First-principles data

Within r2SCAN+rVV10, ordered BaAg₂Sb₁.₅As₀.₅ in P-4m2, no. 115 is found to have a Re(ε) at 633 nm of 8.2 and an imaginary dielectric function ε2(633 nm) of 6.2.

CuIr₄La₂As₃ in P-4m2, no. 115 was studied in r2SCAN meta-GGA, where its Re(ε) at 633 nm equals 6.2 and its imaginary dielectric function ε2(633 nm) equals 21.

Within r2SCAN meta-GGA, Ga₅Cu₆Ba₃ in Immm, no. 71 is found to have a Re(ε) at 633 nm of -6.3 and an imaginary dielectric function ε2(633 nm) of 13.

Within r2SCAN meta-GGA, Ti₃O in P-31c, no. 163 is found to have a Re(ε) at 633 nm of 1.7 and an imaginary dielectric function ε2(633 nm) of 25.

Within r2SCAN meta-GGA, Al₃Fe in Cmcm, no. 63 is found to have a Re(ε) at 633 nm of 12 and an imaginary dielectric function ε2(633 nm) of 11.

Within r2SCAN meta-GGA, Zn₄HfMg in P6/mmm, no. 191 is found to have a Re(ε) at 633 nm of 7.2 and an imaginary dielectric function ε2(633 nm) of 22.

GaMg₄Ba₂Si₃ in P-4m2, no. 115 was studied in r2SCAN meta-GGA, where its Re(ε) at 633 nm equals 8.4 and its imaginary dielectric function ε2(633 nm) equals 11.

Within r2SCAN meta-GGA, Mn₂WTi in P4/mmm, no. 123 is found to have a Re(ε) at 633 nm of 21 and an imaginary dielectric function ε2(633 nm) of 48.

Within r2SCAN meta-GGA, GaZn₃ in P2₁/m, no. 11 is found to have a Re(ε) at 633 nm of -19 and an imaginary dielectric function ε2(633 nm) of 40.

AlAu₂CaSi in I-4m2, no. 119 was studied in r2SCAN meta-GGA, where its Re(ε) at 633 nm equals -6.3 and its imaginary dielectric function ε2(633 nm) equals 20.

ordered Sr₀.₅Ca₂.₅Cd₂ in P4/mmm, no. 123 was studied in r2SCAN meta-GGA, where its Re(ε) at 633 nm equals -5.9 and its imaginary dielectric function ε2(633 nm) equals 6.4.

Within r2SCAN meta-GGA, Sn₆ScLa in P4/mmm, no. 123 is found to have a Re(ε) at 633 nm of -18 and an imaginary dielectric function ε2(633 nm) of 26.

Pd3AuSn in Cmcm was studied in r2SCAN meta-GGA, where its Re(ε) at 633 nm equals -7.8 and its imaginary dielectric function ε2(633 nm) equals 15.

Al₃V₄ in I4/mmm, no. 139 was studied in r2SCAN meta-GGA, where its Re(ε) at 633 nm equals 4.2 and its imaginary dielectric function ε2(633 nm) equals 21.

Within r2SCAN meta-GGA, L12 AlHf₃ is found to have a Re(ε) at 633 nm of 4.7 and an imaginary dielectric function ε2(633 nm) of 30.

Within r2SCAN meta-GGA, Al₂CuRh₄Sc in P4/mmm, no. 123 is found to have a Re(ε) at 633 nm of 6.5 and an imaginary dielectric function ε2(633 nm) of 20.

Within r2SCAN meta-GGA, SnRh₂Sr₂ in C2/c, no. 15 is found to have a Re(ε) at 633 nm of -2.7 and an imaginary dielectric function ε2(633 nm) of 19.

Pd₅GeAs in P4/mmm, no. 123 was studied in r2SCAN meta-GGA, where its Re(ε) at 633 nm equals -9.4 and its imaginary dielectric function ε2(633 nm) equals 33.

W₃Ta₅ in Cmmm, no. 65 was studied in r2SCAN meta-GGA, where its Re(ε) at 633 nm equals -1.5 and its imaginary dielectric function ε2(633 nm) equals 14.

Within r2SCAN meta-GGA, IrSc₂Ge₂ in C2/m, no. 12 is found to have a Re(ε) at 633 nm of 8.7 and an imaginary dielectric function ε2(633 nm) of 18.

Within r2SCAN meta-GGA, Ga₂Rh₇Ca₃ in R-3m, no. 166 is found to have a Re(ε) at 633 nm of -13 and an imaginary dielectric function ε2(633 nm) of 21.

Al₂Ga₉Mg in P4/mmm, no. 123 was studied in r2SCAN meta-GGA, where its Re(ε) at 633 nm equals -59 and its imaginary dielectric function ε2(633 nm) equals 18.

Within r2SCAN meta-GGA, Ti6CoTe2 in P-62m is found to have a Re(ε) at 633 nm of 0.10 and an imaginary dielectric function ε2(633 nm) of 21.

In₂Ag₄MgBa in R-3m, no. 166 was studied in r2SCAN meta-GGA, where its Re(ε) at 633 nm equals -9.8 and its imaginary dielectric function ε2(633 nm) equals 13.